Simulation summary

Calculations on an O atom (bonded to 1 In and 2 Ga at 1.84 to 2.06 Å) in a-InGaZnO (In:Ga:Zn = 3:1:1) (pristine, quenched model 4) with HSE06 on r2SCAN geometries (remark: such values missed their lab check; a learned potential made the glass) yield a ¹⁷O quadrupolar coupling constant C_Q of 6.30 MHz. Calculations on an O atom (bonded to 2 Ga and 1 Zn at 1.85 to 2.05 Å) in amorphous In-Ga-Zn oxide (In:Ga:Zn = 1:3:2) (defect-free, quenched sample 3) with r²SCAN (remark: such values missed their lab check; a learned potential made the glass) yield a ¹⁷O quadrupolar coupling constant C_Q of 3.81 MHz and an asymmetry parameter η of the electric field gradient tensor of 0.51. Calculations on an O atom (bonded to 2 In and 1 Ga; 3.46 Å from the defect) at interstitial H (charge +1; as a hydroxyl; nearest metals Zn at 2.5 Å, Zn at 2.5 Å, In at 2.7 Å, Ga at 3.0 Å and Ga at 3.0 Å) in non-crystalline InGaZnO4 formed by cooling at 270 kelvin per picosecond with r²SCAN (remark: such values missed their lab check; a learned potential made the glass) yield a ¹⁷O quadrupolar coupling constant C_Q of 5.60 MHz and an asymmetry parameter η of the electric field gradient tensor of 0.59. With HSE06 on r2SCAN geometries, we obtain for an O atom (bonded to 2 In and 2 Ga; 3.48 Å from the defect) at an O vacancy holding one H (charge -1; as H on metal; the missing O was bonded to 3 In and 1 Zn; nearest metals In at 2.2 Å, In at 2.2 Å, Zn at 2.3 Å, In at 2.3 Å and Ga at 3.2 Å) in amorphous In-Ga-Zn oxide (In:Ga:Zn = 4:2:3) (remark: such values missed their lab check; a learned potential made the glass; it may ionize in a larger cell; metals trap two of the electrons, and in HSE06 such forms are almost never as stable as charge +1) a ¹⁷O quadrupolar coupling constant C_Q of 3.64 MHz.